DFT results

## Ba + Os system (two neutral atoms in free space), head-on impact, CM-frame energies, lowest electronic state obtained
scalar-relativistic CCSD(T) results
remark: not checked against measurements; lacks spin-orbit coupling, which matters here
distance of closest approach at 1 eV: 1.946 Å
distance of closest approach at 3 eV: 1.858 Å
distance of closest approach at 10 eV: 1.697 Å
distance of closest approach at 30 eV: 1.505 Å
distance of closest approach at 100 eV: 1.257 Å

## Ta3N5 (Cmcm), Y_Ta, Wyckoff position 4c, coordinated by 6 N at an average distance of 2.08 Å
HSE06 results
remark: this charge state isn't settled
nearest-neighbour Y–N distance, charge state +4: 2.23 Å
Y off-site displacement, q = +4: 2.36 Å
nearest-neighbour Y–N distance, charge state +3: 2.19 Å
Y off-site displacement, q = +3: 0.18 Å
nearest-neighbour Y–N distance, charge state +2: 2.28 Å
Y off-site displacement, q = +2: 0.26 Å

## gas-phase reaction GaH3 + H2O → GaH2(OH) + H2
ωB97M-V//PBE0-D3(BJ) results
remark: not checked against measurements
enthalpy change of the reaction at 298 K: -51.5 kJ mol⁻¹
reaction free energy at 298 K and 1 bar: -47 kJ mol⁻¹
reaction free energy at 500 K and 1 bar: -45 kJ mol⁻¹
reaction free energy at 700 K and 1 bar: -45 kJ mol⁻¹

## the gas-phase dissociative ionization e⁻ + BMeBr → BMe + Br⁺ + 2 e⁻
r2SCAN-D4//ωB97X-D3(BJ) results
remark: not checked against measurements
minimum energy thermochemically required for the reaction at 0 K: 15.58 eV

## gas-phase reaction Ni(CH2CHCH2)2 → Ni + CH2CHCH2CH2CHCH2
CCSD(T)//PBE0-D3(BJ) results
remark: the same calculation in ωB97M-V missed its lab check on main-group barriers; the saddle lies below the separated products; a large T1 diagnostic; the products need a change of spin
transition-state enthalpy relative to reactants at 298 K, one step: 136.8 kJ mol⁻¹

## the reaction SiH(CH3)2* → Si(CH3)2* + H* on Ru(0001)
rev-vdW-DF2 results
remark: not checked against measurements
surface reaction energy ΔE, each adsorbate in its own cell: -0.06 eV

## amorphous InGaZnO4 cooled from the melt at 270 K/ps, O atom (bonded to 1 In and 2 Zn; 2.09 Å from the defect) at an O vacancy holding two H (charge 0; as two H on metals; the missing O was bonded to 1 In, 1 Ga and 2 Zn; nearest metals Ga at 1.9 Å, Zn at 2.1 Å, Zn at 3.1 Å, In at 3.3 Å and In at 3.4 Å)
r2SCAN results
remark: not checked against measurements; a learned potential made the glass; includes a lasting rearrangement of the glass; with the core hole its sign may differ
ΔEB(O 1s, initial state) with respect to the pristine-film O average: -0.47 eV
initial-state oxygen 1s core-electron binding energy minus that of the same atom without the defect: -0.02 eV

## fcc-Ir(111)/bcc-W(110) (4 ML)/fcc-Ir(111) junction, bottom-up layer order, 15:14:15 surface meshes in the common cell, largest strain 1.8%, in-plane misorientation of close-packed rows 11° between layers 1 and 2 and 11° between layers 2 and 3, crystal axes of the two leads aligned
r2SCAN + Landauer transport results
remark: this method missed its lab check on sharp joins of pure metals; an idealized interface
ASR (area-specific resistance): 2.10 fΩ m²
mean probability of electron backscattering at the interface: 79.8 %
specific Landauer conductance (per unit area): 0.3798 ×10¹⁵ S/m²

## the aqueous equilibrium [B(OH)3] + H2O ⇌ [B(OH)4]⁻ + H⁺
ωB97M-V/SMD//B3LYP-D4 with 12 explicit outer waters plus a DLPNO-CCSD(T) correction found without them results
remark: the same calculation in ωB97M-V/SMD missed its lab check; the method's mean absolute error on like measurements is 1.9 log units
−log₁₀ Ka (T = 25 °C): 8.4

## wurtzite AlN with In on 33.3% of the cation sites, (0001) film at +2% biaxial strain, one quasi-random Al32In16N48 cell
PBEsol results
remark: not checked against measurements
ε⊥(0) relative to c at fixed strain: 10.18
static k value along c at fixed strain: 11.70

## first transition state in the aqueous cleavage of the Si-N bond of Si(OH)3-NHSiF3 (a cluster model of silicon nitride) by HF with H3O⁺, 3 further explicit waters, etchant at 1 mol/L, its parts already together, associative path; at this point: Si-F forms and H transfer
ωB97M-V/SMD//B3LYP-D4 results
WBI of the Si–N bond to the leaving group: 0.71
intrinsic atomic orbital partial charge on the central silicon atom: 1.89 e
IAO charge q(N) of the leaving atom: -1.22 e
Wiberg index for the partially formed Si-F bond: 0.20

## gas-phase dissociative ionization e⁻ + Ni(MeCp)2 → Ni(MeCp)⁺ + MeCp + 2 e⁻
ωB97M-V//ωB97X-D3(BJ) results
remark: not checked against measurements; a ground state's spin is unsure
minimum energy thermochemically required for the reaction at 0 K: 10.12 eV

## the first intermediate in the aqueous cleavage of the Si-O bond of Si(CH=CH2)(OH)2-OSiH3 (a cluster model of a low-k film or a silane's monolayer) by HF, 3 further explicit waters, etchant at 1 mol/L, associative path; at this point: adduct
ωB97M-V/SMD//B3LYP-D4 results
WBI of the Si–O bond to the leaving group: 0.48
intrinsic atomic orbital partial charge on the central silicon atom: 1.80 e
IAO charge q(O) of the leaving atom: -0.99 e
Si-F Wiberg bond order (new bond): 0.46

## tetragonal (P42/nmc) Hf0.5Zr0.5O2 with Sc on 6.25% of the cation sites and compensating vacancies on 1.56% of the O sites, stress-free, one quasi-random Hf15Zr15Sc2O63 cell
r2SCAN+rVV10 results
remark: this method missed its lab check; functionals disagree widely
orientationally averaged static dielectric constant, clamped cell: 57.0
minimum principal value of the static relative permittivity tensor at fixed strain: 19.1
middle principal static relative permittivity at fixed strain: 68.9
largest principal static relative permittivity ε^S: 83.1

## bixbyite In2O3 (Ia-3), Mg_In-V_In complex, charge -1, spin 1/2, on the In site with 6 O at a mean 2.18 Å and the In site with 6 O at a mean 2.19 Å, about C1 symmetry, nucleus: O with 1 O at 1.31 Å and 2 In at 2.42 to 2.49 Å, 1.31 Å from the atom with the most spin
r2SCAN on HSE06 geometries results
remark: in a test radical the isotropic part was over 25% off the all-electron value
isotropic part of the ¹⁷O hyperfine tensor: -66.7 MHz
A_dip(¹⁷O) (A∥ = A_iso + 2A_dip): -77.0 MHz

## gas-phase reaction SnCl3(NMe2) → SnHCl3 + MeN=CH2
PBE0-D3(BJ) results
remark: not checked against measurements
HTS − H_reactants at 298 K, single step: 239.1 kJ mol⁻¹
molar entropy of activation for one step at 298 K and 1 bar: -1 J/(mol K)